Formula, Case, Functional, Remark, Result
technetium–lanthanum neutral-atom pair in isolation, "lowest electronic state found, head-on collision, vs. center-of-mass energy", scalar-relativistic PBE0, not checked against measurements, distance of closest approach (at 1000 eV) 0.713 Å; distance of closest approach (at 3000 eV) 0.516 Å
an isolated pair of neutral Ni and Tl atoms, "lowest electronic state found, head-on collision, by centre-of-mass energy", scalar-relativistic ωB97M-V, "not checked against measurements; lacks spin-orbit coupling, which matters here", distance of closest approach (at 1 eV) 1.965 Å; distance of closest approach (at 3 eV) 1.851 Å; distance of closest approach (at 10 eV) 1.642 Å; distance of closest approach (at 30 eV) 1.411 Å; distance of closest approach (at 100 eV) 1.141 Å
helium–lead neutral-atom pair in isolation, "lowest electronic state found, head-on collision, vs. center-of-mass energy", scalar-relativistic LDA, not checked against measurements, distance of closest approach (at 300 eV) 0.4941 Å; distance of closest approach (at 1000 eV) 0.3129 Å; distance of closest approach (at 3000 eV) 0.1894 Å
an isolated pair of neutral C and Ne atoms, "lowest electronic state found, head-on collision, by centre-of-mass energy", scalar-relativistic PBE0, not checked against measurements, distance of closest approach (at 1 eV) 1.620 Å; distance of closest approach (at 3 eV) 1.325 Å; distance of closest approach (at 10 eV) 1.025 Å; distance of closest approach (at 30 eV) 0.804 Å; distance of closest approach (at 100 eV) 0.593 Å; distance of closest approach (at 300 eV) 0.4194 Å
manganese–iridium neutral-atom pair in isolation, "lowest electronic state found, head-on collision, vs. center-of-mass energy", scalar-relativistic CCSD(T), "not checked against measurements; lacks spin-orbit coupling, which matters here", distance of closest approach (at 10 eV) 1.494 Å; distance of closest approach (at 30 eV) 1.294 Å; distance of closest approach (at 100 eV) 1.066 Å
tellurium–lanthanum neutral-atom pair in isolation, "lowest electronic state found, head-on collision, vs. center-of-mass energy", scalar-relativistic MP2, "not checked against measurements; less sure, as one determinant describes the pair poorly", distance of closest approach (at 10 eV) 1.896 Å; distance of closest approach (at 30 eV) 1.657 Å
silicon–iridium neutral-atom pair in isolation, "lowest electronic state found, head-on collision, vs. center-of-mass energy", scalar-relativistic MP2, "not checked against measurements; lacks spin-orbit coupling, which matters here", distance of closest approach (at 1 eV) 1.592 Å; distance of closest approach (at 3 eV) 1.546 Å; distance of closest approach (at 10 eV) 1.435 Å; distance of closest approach (at 30 eV) 1.265 Å; distance of closest approach (at 100 eV) 1.033 Å; distance of closest approach (at 300 eV) 0.804 Å
thallium–lead neutral-atom pair in isolation, "lowest electronic state found, head-on collision, vs. center-of-mass energy", scalar-relativistic ωB97M-V, not checked against measurements, distance of closest approach (at 300 eV) 1.082 Å; distance of closest approach (at 1000 eV) 0.819 Å; distance of closest approach (at 3000 eV) 0.611 Å
an isolated pair of neutral N and Cd atoms, "lowest electronic state found, head-on collision, by centre-of-mass energy", scalar-relativistic MP2, not checked against measurements, distance of closest approach (at 1000 eV) 0.4407 Å; distance of closest approach (at 3000 eV) 0.2834 Å
magnesium–technetium neutral-atom pair in isolation, "lowest electronic state found, head-on collision, vs. center-of-mass energy", scalar-relativistic ωB97M-V, not checked against measurements, distance of closest approach (at 1000 eV) 0.503 Å; distance of closest approach (at 3000 eV) 0.3321 Å
silicon–sulfur neutral-atom pair in isolation, "lowest electronic state found, head-on collision, vs. center-of-mass energy", scalar-relativistic r²SCAN, not checked against measurements, distance of closest approach (at 1 eV) 1.468 Å; distance of closest approach (at 3 eV) 1.428 Å; distance of closest approach (at 10 eV) 1.324 Å; distance of closest approach (at 30 eV) 1.154 Å; distance of closest approach (at 100 eV) 0.875 Å; distance of closest approach (at 300 eV) 0.625 Å
an isolated pair of neutral Sr and Ta atoms, "lowest electronic state found, head-on collision, by centre-of-mass energy", scalar-relativistic MP2, "not checked against measurements; lacks spin-orbit coupling, which matters here", distance of closest approach (at 3 eV) 1.999 Å; distance of closest approach (at 10 eV) 1.726 Å; distance of closest approach (at 30 eV) 1.470 Å; distance of closest approach (at 100 eV) 1.183 Å
sodium–tungsten neutral-atom pair in isolation, "lowest electronic state found, head-on collision, vs. center-of-mass energy", scalar-relativistic PBE0, not checked against measurements, distance of closest approach (at 300 eV) 0.740 Å; distance of closest approach (at 1000 eV) 0.527 Å; distance of closest approach (at 3000 eV) 0.3621 Å
nickel–tungsten neutral-atom pair in isolation, "lowest electronic state found, head-on collision, vs. center-of-mass energy", scalar-relativistic r²SCAN, "not checked against measurements; lacks spin-orbit coupling, which matters here", distance of closest approach (at 1 eV) 1.706 Å; distance of closest approach (at 3 eV) 1.627 Å; distance of closest approach (at 10 eV) 1.472 Å; distance of closest approach (at 30 eV) 1.284 Å; distance of closest approach (at 100 eV) 1.057 Å
oxygen–krypton neutral-atom pair in isolation, "lowest electronic state found, head-on collision, vs. center-of-mass energy", scalar-relativistic ωB97M-V, not checked against measurements, distance of closest approach (at 1 eV) 2.079 Å; distance of closest approach (at 3 eV) 1.487 Å; distance of closest approach (at 10 eV) 1.262 Å; distance of closest approach (at 30 eV) 1.065 Å; distance of closest approach (at 100 eV) 0.845 Å; distance of closest approach (at 300 eV) 0.635 Å
cobalt–nickel neutral-atom pair in isolation, "lowest electronic state found, head-on collision, vs. center-of-mass energy", scalar-relativistic CCSD(T), not checked against measurements, distance of closest approach (at 30 eV) 1.162 Å; distance of closest approach (at 300 eV) 0.721 Å; distance of closest approach (at 1000 eV) 0.523 Å; distance of closest approach (at 3000 eV) 0.3735 Å